formula & case & method & remark & potential energy V (zero for the slab at rest with the projectile far away) [eV] \\
\hline
surface obtained by adding 13.5 F atoms per nm² to pristine Si(100) with tilted dimers in p(2×2) order & one impact of a neutral 35 eV Ar atom, normal incidence, aimed 0.1 Å from the highest Si atom, on a line passing 1.30 Å from F 0.8 Å above the top and 1.50 Å from F 0.6 Å above the top, slab at 0 K, at the moment of greatest force on the projectile & DFT (r2SCAN) & not checked against measurements; one trajectory, not a mean & 18.11 \\
bare amorphous Al2O3 & one impact of a neutral 25 eV Ar atom, incident along the normal, aimed at a point 0.1 Å from the highest atom, which is O, on a line that passes 0.10 Å from O at the top and 1.49 Å from Al 0.5 Å below the top, slab at 0 K, at the moment of the greatest force on the projectile & PBEsol on r2SCAN geometries & not checked against measurements; one trajectory, not a mean; a learned potential made the glass & 8.58 \\
bare p(2×2)-reconstructed Si₀.₅Ge₀.₅(100) surface with buckled dimers & one impact of a neutral 50 eV Ar atom, incident along the normal, aimed at a point 0.1 Å from the highest Si atom, on a line that passes 0.10 Å from Si 0.9 Å below the top and 1.97 Å from Ge 3.1 Å below the top, slab at 0 K, at the moment of the greatest force on the projectile & DFT (r2SCAN) & not checked against measurements; one trajectory, not a mean & 23.42 \\
pristine W(110) & one impact of a neutral 50 eV Ar atom, incidence along the surface normal, lateral distance 1.57 Å to one W at the top and 1.69 Å to another W at the top, slab temperature 0 K, at peak projectile force & PBEsol on r2SCAN geometries & not checked against measurements; one trajectory, not a mean & 31.74 \\
amorphous Si₃N₄ with NH₂ and NH (rearranged configuration) & one impact of a neutral 25 eV H atom, incident along the normal, aimed at a point 0.1 Å from the highest Si atom, on a line that passes 0.60 Å from H 0.7 Å above the top and 0.66 Å from N at the top, slab at 0 K, at the moment of the greatest force on the projectile & DFT (r2SCAN) & not checked against measurements; one trajectory, not a mean; a learned potential made the glass & 18.69 \\
amorphous HfO₂ with 6.7 OH per nm² & one impact of a neutral 25 eV Ar atom, normal incidence, impact line 1.81 Å from a H atom 0.8 Å below the top and 1.95 Å from an O atom 1.2 Å below the top, slab at 0 K, at peak force on the projectile & RPBE on r2SCAN geometries & not checked against measurements; one trajectory, not a mean; a learned potential made the glass & 14.08 \\
bare Cu(111) & one impact of a neutral 5 eV O atom, incident along the normal, on a line that passes 0.71 Å from Cu at the top and 1.90 Å from Cu at the top, slab at 0 K, at the moment of the greatest force on the projectile & r2SCAN+rVV10 on r2SCAN geometries & not checked against measurements; one trajectory, not a mean & 1.01 \\